DFT results

| crystal | space group | system | method | remark | result |
|---|---|---|---|---|---|
| tetragonal Ru2Ge3 | - | sulfur dopant on a germanium site (5-fold site), on 1 of 24 sublattice sites | PBEsol | - | energy of substitution 1.41 eV |
| RbCrVCl6 | - | (11-20)-oriented film, roughly 9 Å in thickness, outermost Cl sites occupied by I | HSE12s | - | total magnetic moment per atom 0.67 μB per atom |
| hexagonal ZnTe | P6422 | chromium dopant on a zinc site, on 1 of 12 sublattice sites | r²SCAN | - | energy of substitution 0.65 eV |
| Ca3Mg2Ga | C2/m | Al substituting for Ga, 1 in 6 | PBEsol | - | energy of substitution 0.50 eV |
| (111)-oriented L12 ZrPt3 surface | - | slab thickness = 4.6 Å | vdW-DF-cx | - | E_vac − EF 4.99 eV |
| InMnF3 | P-1 | - | r²SCAN | not the ground state | largest local spin magnetic moment μ_spin 4.349 μ_B |
| MgCd4O5 | - | (001) film, about 9 Å thick | HSE12s | doubtful: this k-mesh is coarse for a metal | ionisation energy 5.62 eV |
| (100)-oriented tetragonal SrGaN surface | P4/nmm | slab thickness = 7.5 Å | PBEsol | - | near-Fermi-level density of states (DOS, window half-width ≈ 0.2 eV) 0.299 states/eV per atom |